Computed values

| crystal | system | functional | remark | formation energy from the neutral site as built, charge 0 [eV] | formation energy from the neutral site as built, charge -1 [eV] |
|---|---|---|---|---|---|
| regular Si atom (as a self-trapping site) near the interface of SiO2 on Si3N4 | 0.8 Å into the amorphous SiO2 from interface 2, at a site bonded to 1 N + 3 O, Fermi level at the VBM of amorphous Si3N4 | HISS | one site in one model; not checked against measurements | 0.00 | 5.31 |